DFT results

SnGeSi [P3m1], (11-20) surface, 4.2 Å film, hydrogen-capped
functional: optB86b-vdW
calculated direct gap E_g,dir: 1.976 eV

tetragonal SrCaTi2O6(100) surface [I-42m], 5.5 Å slab
functional: r2SCAN
E_vac − E_CBM: 2.16 eV